{"formula": "AlB2-type YSi₂", "case": "neutral C interstitial (Cᵢ), yttrium-rich, 24 atoms/cell", "xc": "PET-MAD-S 1.6 (machine-learned potential)", "defect formation enthalpy ΔH_f [eV]": 1.6}
{"formula": "Mg₂Pb₃SnS₆", "sg": "P3m1, No. 156", "case": "neutral S self-interstitial (Sᵢ), relative to the pure elements, supercell of 36 atoms", "xc": "PET-OMAD-S (machine-learned potential)", "defect formation enthalpy ΔH_f [eV]": 1.3}